Simulation summary

[PBEsol+DMFT] Au3NiAs8 (R-3): largest lasting moment of a d shell in the paramagnet = 0.087 μB, largest instantaneous moment of a d shell = 1.036 μB
[PBEsol+DMFT] Al6Ga2Fe, (10-10)-cut slab, thickness t ≈ 12 Å (ordered-cell indices), Tl substitution at the outermost Al sites: largest lasting moment of a d shell in the paramagnet = 0.410 μB, largest instantaneous moment of a d shell = 1.675 μB, mass enhancement of the quasiparticles = 1.318